Calculated properties

We ran r2SCAN on zinc-blende InN (ε<sub>biax</sub> = -1.6% in the (001) plane) and found that its minimum optical phonon frequency ω<sub>min</sub> at the Γ point (imaginary modes negative) is 459.3 cm^-1.